{"formula": "SnAgRbCl₆", "sg": "No. 149", "xc": "PET-OMat-S (machine-learned potential)", "formation energy [eV per atom]": -1.28}
{"formula": "HfGeO₄", "sg": "No. 141", "xc": "LDA", "directionally averaged hole effective mass (harmonic mean) [m_e]": 2.252, "GH [GPa]": 93.34, "E_VRH [GPa]": 247.2, "c11 [GPa]": 409.5, "c12 [GPa]": 93.21}
{"formula": "MgVSi", "sg": "P4/nmm", "case": "at 4 GPa", "xc": "r2SCAN", "average DOS within approximately ±0.2 eV of the Fermi level [states/eV per atom]": 0.498}
{"formula": "TiNbAl2", "sg": "P4/mmm", "xc": "PBEsol", "c13 [GPa]": 112.4, "c33 [GPa]": 187.0, "c44 [GPa]": 123.3, "Poisson's ratio (Hill)": 0.310}